| crystal | space group | system | functional | result | expt. |
|---|---|---|---|---|---|
| alpha-Hf2O(PO4)2 | - | - | G₀W₀@r2SCAN | computed excess of the least direct gap over the band gap by G0W0, before the exciton 0.16 eV | - |
| ZnBeS2 | R3m | - | DFT (r2SCAN) | electronic permittivity by r2SCAN 5.19 | - |
| L12 MnNi3 | Pm-3m | - | DFT (r2SCAN) | shear modulus 100 GPa; Young's modulus 254 GPa | - |
| Y2AlGe3 | Pnma | (101) face | DFT (r2SCAN) | work function 3.1 eV | - |
| CaCo4O8 | C2/m | - | r2SCANh | computed band gap 1.5 eV | - |
| AgIn3Sb2Te2 | Fmm2 | - | HSE06+D3 | computed band gap 0.6 eV | - |
| hexagonal perovskite Ba5Ta4O15 | - | - | hybrid DFT (HSE06) | energy of formation -3.1 eV per atom | - |
| Cu2CdSiTe2S2 | Fmm2 | (113) surface | r2SCAN+rVV10 | surface energy 0.5 J/m² | - |
| Pd18Si9F | P3 | no spin | DFT (r2SCAN) | energy of formation -0.7 eV per atom | - |
| Sr3Au4Al4 | I-43m | (411) face | DFT (r2SCAN) | surface energy 0.9 J/m² | - |
| Sr3AlO4F | I4/mcm | - | DFT (r2SCAN) | net moment 0.0 μB per atom | - |
| zinc-blende GaP | F-43m | - | DFT (r2SCAN) | electronic permittivity by r2SCAN 9.32 | electronic permittivity 9.1 (optical dielectric constant) |
| Mg4Ti5TaO16 | P1 | - | DFT (r2SCAN) | energy of formation -3.2 eV per atom | - |
| Zr3O | R32 | (11-26) face | RPBE | adsorption energy of H by RPBE -1.153 eV | - |
| ordered Hf0.5Zr0.5N | R-3m | - | DFT (r2SCAN) | density 10.44 g/cm³; energy above competing phases 50 meV/atom; cohesive energy 7.33 eV/atom; states at Fermi level 0.31 per eV per atom | - |
| B20 PtAl | P213 | - | DFT (LDA) | shear modulus 83 GPa; Young's modulus 221 GPa | - |